[HSE06 on r2SCAN geometries] amorphous In-Ga-Zn oxide (In:Ga:Zn = 2:1:3), O atom (bonded to 2 In and 1 Zn at 1.97 to 2.10 Å), defect-free, quenched sample 3 (remark: such values missed their lab check; a learned potential made the glass): quadrupole coupling C_Q of ¹⁷O = 4.54 MHz
[rev-vdW-DF2] the reaction Si3H8* → SiH3SiH2SiH2* + H* on Ni/Si-terminated NiSi(111) precovered with 8.6 CO per nm², 1.16 nm² cell (remark: not checked against measurements; the surface itself rearranges; the layer rearranges into a higher form than its reference, and a lower one may exist): reaction energy (each species adsorbed separately) = -0.52 eV